Simulation summary

We ran RPBE harmonic vibrations on a layer of Pt$_{3}$In on the (0001) face of rhenium (strain +0.5%, temperature 250 °C) and found that its M-CO stretch of atop CO is 423 cm⁻¹ and its C-O stretch of atop CO is 2036 cm⁻¹.
We ran r2SCAN+rVV10 on PtSr (Cmcm) and found that its volume is 26 Å³/atom.
When ClCuMg$_{2}$O$_{2}$ (R$\bar{3}$m) is calculated with the study of doping limits (r2SCAN, against HSE06's band edges), the p-type doping limit above the valence-band top is -0.24 eV and the n-type doping limit below the conduction-band bottom is 1.76 eV.
We ran an estimate of Eu²⁺'s light (r2SCAN+U ΔSCF and a learned potential's force constants, scaled to measurement) on SrS$_{2}$ (strontium disulfide) (I4/mcm) and found that its estimated energy of Eu²⁺'s 5d-4f emission is 2.12 eV.